evGW0 from r2SCAN gives RuAs4 (space group P-1) a least direct gap by evGW0 of 1.15 eV. evGW0 from r2SCAN gives Be3GeP2S2 (space group P-4m2) a least direct gap by evGW0 of 3.18 eV. evGW0 from r2SCAN gives LiGa3As2Se2 (space group P-4m2) a least direct gap by evGW0 of 2.13 eV. evGW0 from r2SCAN predicts that Zn5O8H8Br6 (space group P-1) has a least direct gap by evGW0 of 3.55 eV. evGW0 from r2SCAN predicts that MgGa2GeN4 (space group I-42m) has a least direct gap by evGW0 of 3.96 eV. evGW0 from r2SCAN gives sphalerite (zinc monosulfide) a least direct gap by evGW0 of 3.93 eV. Experiment gives it a band gap of 3.84 eV (β, zincblende). evGW0 from r2SCAN gives Li3Ba2AgTe4 (space group Pmc21) a least direct gap by evGW0 of 3.05 eV. evGW0 from r2SCAN gives SnGeSeS (space group P2_1/m) a least direct gap by evGW0 of 1.73 eV. evGW0 from r2SCAN predicts that BaCaMgTe3 (space group R3m) has a least direct gap by evGW0 of 3.01 eV.